Calculated properties

| formula | system | method | remark | result |
|---|---|---|---|---|
| gaseous [GaF3]2 | name: gallium trifluoride dimer | PBE0-D3(BJ)//ωB97X-D3(BJ) | - | vertical ionization energy 13.90 eV |
| gaseous CFClBrI | name: bromochlorofluoroiodomethane | B2GP-PLYP-D3(BJ)//ωB97X-D3(BJ) | - | vertical ionization energy 9.86 eV; adiabatic ionization energy (AIE) 9.68 eV |
| gaseous C2F3Br | name: bromotrifluoroethylene | ωB97M-V//ωB97X-D3(BJ) | - | vertical ionization energy 9.80 eV; adiabatic ionization energy (AIE) 9.40 eV |
| gaseous SiEt(OMe)3 | name: ethyltrimethoxysilane | PBE0-D3(BJ)//ωB97X-D3(BJ) | not checked against measurements | vertical ionization energy 9.55 eV; adiabatic ionization energy (AIE) 8.76 eV |
| gaseous Fe(CO)(NO)2 | name: carbonyldinitrosyliron | ωB97M-V//ωB97X-D3(BJ) | not checked against measurements; spin-contaminated | vertical ionization energy 8.19 eV; adiabatic ionization energy (AIE) 7.73 eV; vertical EA 0.95 eV; adiabatic electron affinity 1.44 eV; anion vertical electron detachment energy (VEDE) 1.61 eV |
| gaseous Al(Me-amd) | name: (N,N'-dimethylacetamidinato)aluminium | ωB97M-V//ωB97X-D3(BJ) | not checked against measurements | vertical ionization energy 6.92 eV; adiabatic ionization energy (AIE) 6.62 eV |
| gaseous Mo(NtBu) | name: (tert-butylimido)molybdenum | PBE0-D3(BJ)//ωB97X-D3(BJ) | not checked against measurements; a ground state's spin is unsure | vertical ionization energy 5.67 eV; adiabatic ionization energy (AIE) 5.66 eV; vertical EA 0.49 eV; adiabatic electron affinity 0.86 eV |
| gaseous Fe(CO)2(NO)2 | name: dicarbonyldinitrosyliron | r2SCAN-D4//ωB97X-D3(BJ) | not checked against measurements | vertical ionization energy 8.34 eV; adiabatic ionization energy (AIE) 8.27 eV; vertical EA 0.95 eV; adiabatic electron affinity 1.95 eV |
| gaseous Ga(allyl)3 | name: tris(allyl)gallium | B2GP-PLYP-D3(BJ)//ωB97X-D3(BJ) | not checked against measurements | vertical ionization energy 8.11 eV; adiabatic ionization energy (AIE) 7.48 eV; adiabatic electron affinity 0.49 eV; anion vertical electron detachment energy (VEDE) 1.34 eV |
| gaseous Hf(OMe)2 | name: dimethoxohafnium | r2SCAN-D4//ωB97X-D3(BJ) | not checked against measurements | vertical ionization energy 6.34 eV; adiabatic ionization energy (AIE) 5.74 eV; adiabatic electron affinity 0.49 eV; anion vertical electron detachment energy (VEDE) 0.76 eV |
| gaseous Mn(OH)(CO)3 | name: tricarbonyl(hydroxo)manganese | PBE0-D3(BJ)//ωB97X-D3(BJ) | not checked against measurements; the double hybrid and the other functionals disagree | vertical ionization energy 8.80 eV; vertical EA 1.07 eV; adiabatic electron affinity 1.62 eV; anion vertical electron detachment energy (VEDE) 2.13 eV |
| gaseous SH(OiPr) | name: hydrido(isopropoxo)sulfur | r2SCAN-D4//ωB97X-D3(BJ) | not checked against measurements | vertical ionization energy 9.10 eV; adiabatic electron affinity 0.61 eV; anion vertical electron detachment energy (VEDE) 2.39 eV |
| gaseous Ti(C5Me5)(OMe)2 | name: dimethoxo(pentamethylcyclopentadienyl)titanium | r2SCAN-D4//ωB97X-D3(BJ) | not checked against measurements | vertical ionization energy 5.79 eV; adiabatic ionization energy (AIE) 5.71 eV |
| gaseous RuH(PF3)3 | name: hydridotris(trifluorophosphine)ruthenium | r2SCAN-D4//ωB97X-D3(BJ) | not checked against measurements | vertical ionization energy 8.11 eV; adiabatic ionization energy (AIE) 7.24 eV; vertical EA 1.97 eV; adiabatic electron affinity 2.87 eV; anion vertical electron detachment energy (VEDE) 3.63 eV |
| gaseous Mn(CO)5 | name: pentacarbonylmanganese | PBE0-D3(BJ)//ωB97X-D3(BJ) | not checked against measurements | vertical ionization energy 7.83 eV |
| gaseous NbOF3 | name: trifluorooxoniobium | r2SCAN-D4//ωB97X-D3(BJ) | not checked against measurements | vertical ionization energy 12.78 eV; adiabatic ionization energy (AIE) 11.93 eV; vertical EA 0.15 eV; adiabatic electron affinity 1.03 eV; anion vertical electron detachment energy (VEDE) 1.96 eV |
| gaseous GaMe3(NCMe) | name: (acetonitrile)trimethylgallium | r2SCAN-D4//ωB97X-D3(BJ) | not checked against measurements | vertical ionization energy 8.18 eV; adiabatic ionization energy (AIE) 7.29 eV; adiabatic electron affinity 0.36 eV; anion vertical electron detachment energy (VEDE) 1.76 eV |
| gaseous AlHMeCl | name: chlorohydrido(methyl)aluminium | r2SCAN-D4//ωB97X-D3(BJ) | this method's mean absolute error is over its lab check's limit | vertical ionization energy 10.14 eV |
| gaseous ZrH2Cl2 | name: dichlorodihydridozirconium | r2SCAN-D4//ωB97X-D3(BJ) | not checked against measurements | vertical ionization energy 10.72 eV; IP_ad (cation rearranges during geometry optimization) 8.30 eV; vertical EA 1.04 eV; adiabatic electron affinity 1.37 eV; anion vertical electron detachment energy (VEDE) 1.61 eV |
| gaseous MoF5(NHMe) | name: pentafluoro(methylamido)molybdenum | ωB97M-V//ωB97X-D3(BJ) | not checked against measurements | vertical ionization energy 10.87 eV; vertical EA 2.92 eV; adiabatic electron affinity 3.61 eV; anion vertical electron detachment energy (VEDE) 4.04 eV |
| gaseous norbornadiene | name: bicyclo[2.2.1]hepta-2,5-diene | ωB97M-V//ωB97X-D3(BJ) | - | vertical ionization energy 8.60 eV; adiabatic ionization energy (AIE) 8.15 eV |
| gaseous Ta(iPr)F4 | name: tetrafluoro(isopropyl)tantalum | PBE0-D3(BJ)//ωB97X-D3(BJ) | not checked against measurements | vertical ionization energy 10.31 eV; adiabatic ionization energy (AIE) 8.85 eV; vertical EA 0.38 eV; adiabatic electron affinity 0.87 eV; anion vertical electron detachment energy (VEDE) 1.85 eV |
| gaseous VBr4 | name: vanadium tetrabromide | r2SCAN-D4//ωB97X-D3(BJ) | not checked against measurements; the double hybrid and the other functionals disagree | vertical ionization energy 8.35 eV; adiabatic ionization energy (AIE) 8.34 eV |
| gaseous Ru(dmbd)(CO)3 | name: tricarbonyl(2,3-dimethylbutadiene)ruthenium | ωB97M-V//ωB97X-D3(BJ) | not checked against measurements | vertical ionization energy 8.07 eV; adiabatic ionization energy (AIE) 7.32 eV; AEA with rearrangement upon electron attachment 0.14 eV; anion VDE (rearranged anion structure) 2.02 eV |